Simulation summary

c-Si by derived from diffusion Monte Carlo on cohesion (with LDA's fixed nodes) and from the RPA on formation and cohesion (on r2SCAN's orbitals) → RPA underestimation of the cohesive energy 0.18 eV atom⁻¹
AlSb2Se2Cl4 (space group P-1) by r2SCAN meta-GGA → ρ 3.40 g/cm³, energy relative to competing phases -7 meV/atom, cohesive energy 3.18 eV atom⁻¹
(010)-oriented Fe4Ni surface (space group Fmmm) by r2SCAN meta-GGA → surface energy σ 2.40 J/m²
NiMnIn2O6 (space group P21/c) by r2SCAN+U → magnetic moment per atom 0.50 μB per atom
Ag2FeSnSe4 (space group Pmn21) by r2SCAN+rVV10 → enthalpy of formation -0.28 eV atom⁻¹ [lab value: Ag2FeSnSe4 (phase not stated): formation enthalpy -252.4 kJ/mol (298 K, EMF of galvanic cells)]
SiSeS (space group P21/c) by vdW-DF3-opt2 → magnetic moment per atom 0.00 μB per atom
(10-11)-oriented Fe3GaSn2 surface (space group P6/mmm) by r2SCAN meta-GGA → surface energy σ 1.34 J/m²
CsLi2Sb (space group Pmmn) by r2SCAN+rVV10 → magnetic moment per atom 0.00 μB per atom
AgZn2BO4 (space group I-42m) by AFQMC on cohesion (against r2SCAN) → AFQMC correction to the cohesive energy -0.04 eV atom⁻¹
Cu2MnI4 (space group I-42m) by r2SCAN+U → maximum on-site magnetic moment 4.53 μB, saturation magnetic polarisation J_s 0.00 T, lowest energy among non-FM spin configurations, referenced to FM -1 meV per magnetic atom
Y3HfN4 (space group Cmmm) by r2SCAN meta-GGA → ρ 7.60 g/cm³, energy relative to competing phases 10 meV/atom, cohesive energy 6.70 eV atom⁻¹, Fermi-level density of states 0.14 per eV per atom
CuAu-type NaBi by r2SCAN meta-GGA → V/N 28.2 Å³ per atom
ScPt7Si2 (space group I4/mmm) by r2SCAN meta-GGA → magnetic moment per atom 0.00 μB per atom
AgCrS2 (space group R3m) by r2SCAN meta-GGA → compression modulus 84 GPa
Ni5Zn3 (space group Cmmm) by r2SCAN meta-GGA → maximum on-site magnetic moment 0.44 μB, saturation magnetic polarisation J_s 0.14 T, Fermi-level spin polarization magnitude 51 %, lowest energy among non-FM spin configurations, referenced to FM 40 meV per magnetic atom
K4P2O6·4H2O (space group Cc) by r2SCAN+rVV10 → magnetic moment per atom 0.00 μB per atom